Zn5Ga12Al2 [C2/m] was studied in r²SCAN, where its density of electronic states at εF equals 0.30 per eV per atom.
Within r²SCAN, monoclinic Pt2Ni5 [No. 12] is found to have a density of electronic states at εF of 1.06 per eV per atom.
orthorhombic SnPt2 [No. 62] was studied in r²SCAN, where its density of electronic states at εF equals 0.27 per eV per atom.
CrPt9Al2 [P4/mmm] was studied in r²SCAN, where its density of electronic states at εF equals 0.93 per eV per atom.
hexagonal Bi3OTe3 [No. 176] was studied in r2SCAN+rVV10, where its density of electronic states at εF equals 0.17 per eV per atom.
hexagonal In3MnSc3Ge2 [No. 189] was studied in r²SCAN, where its density of electronic states at εF equals 0.45 per eV per atom.
Within r²SCAN, orthorhombic TiCu2S4 [No. 74] is found to have a density of electronic states at εF of 0.18 per eV per atom.
VMn3P4 [Pm] was studied in r²SCAN, where its density of electronic states at εF equals 0.42 per eV per atom.
hexagonal Ga4YLi [No. 187] was studied in r²SCAN, where its density of electronic states at εF equals 0.068 per eV per atom.
Within r²SCAN, monoclinic PtZnSr2O6 [No. 12] is found to have a density of electronic states at εF of 0.37 per eV per atom.
Within r²SCAN, Ti2WGe6 [C222] is found to have a density of electronic states at εF of 0.26 per eV per atom.
Within r2SCAN+rVV10, SnTa2Te4 [P21/c] is found to have a density of electronic states at εF of 0.031 per eV per atom.
monoclinic Ga2Zn4Sr3 [No. 12] was studied in r²SCAN, where its density of electronic states at εF equals 0.58 per eV per atom.
Within r²SCAN, Mg2Al3B10 [P6/mmm] is found to have a density of electronic states at εF of 0.086 per eV per atom.
Within r²SCAN, BaPt2Ge2 [C2/c] is found to have a density of electronic states at εF of 0.33 per eV per atom.
Within r²SCAN, cubic IrRuCr4 [No. 216] is found to have a density of electronic states at εF of 0.70 per eV per atom.
Within r²SCAN, rhombohedral SnZn2Au4Ca [No. 166] is found to have a density of electronic states at εF of 0.39 per eV per atom.
tetragonal RhNiFeMo [No. 119] was studied in r²SCAN, where its density of electronic states at εF equals 0.57 per eV per atom.
La8InBi5 [I-4] was studied in r2SCAN+rVV10, where its density of electronic states at εF equals 0.79 per eV per atom.
Within r²SCAN, CaLa3N4 [Pm-3m] is found to have a density of electronic states at εF of 0.50 per eV per atom.
Sc2Ag [I4/mmm] was studied in r²SCAN, where its density of electronic states at εF equals 0.82 per eV per atom.
rhombohedral Bi3In4 [No. 148] was studied in r2SCAN+rVV10, where its density of electronic states at εF equals 0.44 per eV per atom.
Within r2SCAN+rVV10, triclinic O2RhF6 [No. 2] is found to have a density of electronic states at εF of 0.28 per eV per atom.
Within r²SCAN, hexagonal AlCaGe [No. 187] is found to have a density of electronic states at εF of 0.33 per eV per atom.